compound; symmetry; theory; result
YCu₄As₂; P4₂/mnm, No. 136; DFT (r2SCAN); "Bader partial charge averaged over Y sites 1.73 e; Bader partial charge averaged over Cu sites 0.06 e; Bader partial charge averaged over As sites -0.99 e"
CuInHfTe₃; P2₁/m, No. 11; r²SCAN+rVV10; "Bader partial charge averaged over Cu sites 0.14 e; Bader partial charge averaged over In sites 0.58 e; Bader partial charge averaged over Hf sites 1.80 e; Bader partial charge averaged over Te sites -0.84 e"
C₂F₄; P2₁/c, No. 14; r²SCAN+rVV10; "Bader partial charge averaged over C sites 1.33 e; Bader partial charge averaged over F sites -0.67 e"
Sc3ZrP3; P213; DFT (r2SCAN); "Bader partial charge averaged over Sc sites 1.50 e; Bader partial charge averaged over Zr sites 1.42 e; Bader partial charge averaged over P sites -1.97 e"